formula, space group, system, method, lattice constant a [Å], lattice constant b [Å], lattice constant c [Å], density [g/cm³], mean distance to the nearest neighbour [Å], shortest distance from Si to its first shell of neighbours [Å]
SnGe4Si7, Cm, under uniaxial strain of +2.25% in the [010] direction, r2SCAN meta-GGA, 20.48, 4.050, 6.832, 3.758, 2.394, 2.335